Simulation summary

We ran CCSD(T)//PBE0-D3(BJ) on the gas-phase reaction In(OEt)3 → InH(OEt)2 + MeCHO (remark: not checked against measurements) and found that its enthalpy of reaction at 298 K is 76.1 kJ/mol.

We ran CCSD(T)//PBE0-D3(BJ) on the gas-phase reaction Zr(MeCp)Et3 → Zr(MeCp)HEt2 + C2H4 (remark: not checked against measurements) and found that its enthalpy of reaction at 298 K is 98.1 kJ/mol.

We ran PBE0-D3(BJ) on the gas-phase reaction P(OEt)3 + NH3 → P(NH2)(OEt)2 + EtOH (remark: not checked against measurements) and found that its enthalpy of reaction at 298 K is 35.1 kJ/mol and its reaction entropy at 298 K and 1 bar is 29 J/(mol K).

We ran CCSD(T)//PBE0-D3(BJ) on the gas-phase reaction TaF4(NiPr2) → TaHF4 + iPrN=CMe2 (remark: not checked against measurements) and found that its enthalpy of reaction at 298 K is 201.5 kJ/mol.

When the gas-phase formation of AlH(CH$_{3}$)$_{2}$ and BH$_{2}$Cl from Al(CH$_{3}$)$_{2}$Cl and BH$_{3}$ via ligand exchange is calculated with CCSD(T)//ωB97X-D3(BJ) (remark: not checked against measurements), the ΔH$_{rxn}$ at 298 K is 75.2 kJ/mol.

When the gas-phase conversion of AlH(CH$_{3}$)$_{2}$ to AlH(CH$_{3}$O)(CH$_{3}$) via protonolysis by CH$_{3}$OH with release of CH$_{4}$ is calculated with PBE0-D3(BJ)//ωB97X-D3(BJ), the ΔH$_{rxn}$ at 298 K is -139.2 kJ/mol.

When the abstraction reaction ScBr$_{3}$ + SiH$_{3}$ → ScBr$_{2}$ + SiH$_{3}$Br in the gas phase is calculated with CCSD(T)//ωB97X-D3(BJ) (remark: the same calculation in ωB97M-V missed its lab check on transition metals' reaction enthalpies), the ΔH$_{rxn}$ at 298 K is 60.6 kJ/mol.

When the gas-phase reaction CH3CH2CH2N(CH3)CH3 → CH3N(CH2)CH3 + C2H5 is calculated with CCSD(T)//PBE0-D3(BJ) (remark: not checked against measurements), the enthalpy of reaction at 298 K is 334.7 kJ/mol.

When the gas-phase reaction HN(CH3)2 → CH3NHCH2 + H is calculated with ωB97M-V//PBE0-D3(BJ) (remark: not checked against measurements), the enthalpy of reaction at 298 K is 381.6 kJ/mol.

We ran CCSD(T)//PBE0-D3(BJ) on the gas-phase reaction IrBr3 + NH3 → IrBr2(NH2) + HBr (remark: not checked against measurements; a ground state's spin is unsure; the program warned about an electronic state) and found that its enthalpy of reaction at 298 K is -23.1 kJ/mol.

We ran r2SCAN-D4//ωB97X-D3(BJ) on the gas-phase reaction Si(CH3)3(OCH3) + Si(OH)(OSiH3)3 → Si(OH)(CH3)3 + Si(OCH3)(OSiH3)3 (second reactant: a molecular model of a lone silanol; surface modeled: silica) (remark: not checked against measurements) and found that its ΔH$_{rxn}$ at 298 K is -1.2 kJ/mol.

We ran r2SCAN-D4//PBE0-D3(BJ) on the gas-phase reaction MoH2(EtCp)2 → Mo(EtCp)2 + H2 (remark: not checked against measurements) and found that its enthalpy of reaction at 298 K is 112.8 kJ/mol.

When the gas-phase reaction Si3H8 → SiH3SiSiH3 + H2 is calculated with ωB97M(2)//PBE0-D3(BJ) (remark: not checked against measurements), the enthalpy of reaction at 298 K is 229.3 kJ/mol.

When the gas-phase formation of WHCl$_{5}$ and SiCl(CH$_{3}$)$_{3}$ from WCl$_{6}$ and SiH(CH$_{3}$)$_{3}$ via ligand exchange is calculated with ωB97M-V//ωB97X-D3(BJ) (remark: not checked against measurements), the ΔH$_{rxn}$ at 298 K is -48.8 kJ/mol, the reaction Gibbs energy Δ$_{r}$G at 100 °C and 1 bar is -60.8 kJ/mol, the reaction Gibbs energy Δ$_{r}$G at 200 °C and 1 bar is -64.2 kJ/mol, the reaction Gibbs energy Δ$_{r}$G at 300 °C and 1 bar is -67.5 kJ/mol and the reaction Gibbs energy Δ$_{r}$G at 400 °C and 1 bar is -70.9 kJ/mol.

When the gas-phase ligand exchange YCl3 + Al(CH3)3 → Y(CH3)Cl2 + Al(CH3)2Cl is calculated with CCSD(T)//ωB97X-D3(BJ) (remark: not checked against measurements), the ΔH$_{rxn}$ at 298 K is 64.3 kJ/mol.

We ran r2SCAN-D4//PBE0-D3(BJ) on the gas-phase reaction Al(N(CH3)2)Br2 → AlHBr2 + CH3NCH2 (remark: not checked against measurements) and found that its enthalpy of reaction at 298 K is 189.1 kJ/mol.

We ran ωB97M(2)//PBE0-D3(BJ) on the gas-phase reaction ZnH(NEt2) → ZnH2 + EtN=CHMe (remark: not checked against measurements) and found that its enthalpy of reaction at 298 K is 102.5 kJ/mol.

When the gas-phase reaction ZnCl(OiPr) → ZnHCl + Me2CO is calculated with ωB97M(2)//PBE0-D3(BJ) (remark: not checked against measurements), the enthalpy of reaction at 298 K is 72.5 kJ/mol.

We ran ωB97M-V//PBE0-D3(BJ) on the gas-phase reaction WMe6 + H2O → WMe5(OH) + CH4 (remark: not checked against measurements) and found that its enthalpy of reaction at 298 K is -135.9 kJ/mol, its reaction free energy at 298 K and 1 bar is -135 kJ/mol, its reaction free energy at 500 K and 1 bar is -134 kJ/mol and its reaction free energy at 700 K and 1 bar is -133 kJ/mol.

When the gas-phase oxidative addition Rh(MeCp) + NH3 → RhH(MeCp)(NH2) is calculated with PBE0-D3(BJ)//ωB97X-D3(BJ) (remark: the same calculation in ωB97M-V missed its lab check on transition metals' reaction enthalpies), the ΔH$_{rxn}$ at 298 K is -125.3 kJ/mol.

We ran CCSD(T)//PBE0-D3(BJ) on the gas-phase reaction TiBr4 + H2 → TiHBr3 + HBr (remark: not checked against measurements) and found that its enthalpy of reaction at 298 K is 168.9 kJ/mol.

When the gas-phase reaction NH2CH2CH2NH2 → CH2CH2NH2 + NH2 is calculated with optB88-vdW//PBE0-D3(BJ) (remark: not checked against measurements), the enthalpy of reaction at 298 K is 347.3 kJ/mol.

We ran PBE0-D3(BJ)//ωB97X-D3(BJ) on the gas-phase reaction Hf(CH3)2Cp2 + HOSiH2OSiH2OH → Hf(OSiH2OSiH2OH)(CH3)2Cp + CpH (second reactant: a molecular model of a pair of neighbouring silanols; surface modeled: silica) (remark: not checked against measurements; the new group bends back onto the metal, which a surface may not allow) and found that its ΔH$_{rxn}$ at 298 K is -14.0 kJ/mol.

When the gas-phase reaction Si(CH3)2(N(CH3)2)2 + SiH3OH → Si(CH3)2(OSiH3)(N(CH3)2) + HN(CH3)2 (second reactant: a molecular model of a lone silanol, in its smallest model; surface modeled: silica) is calculated with ωB97M-V//ωB97X-D3(BJ) (remark: not checked against measurements), the ΔH$_{rxn}$ at 298 K is -66.2 kJ/mol, the reaction Gibbs energy Δ$_{r}$G at 100 °C and 1 bar is -69.9 kJ/mol, the reaction Gibbs energy Δ$_{r}$G at 200 °C and 1 bar is -70.6 kJ/mol, the reaction Gibbs energy Δ$_{r}$G at 300 °C and 1 bar is -71.1 kJ/mol and the reaction Gibbs energy Δ$_{r}$G at 400 °C and 1 bar is -71.5 kJ/mol.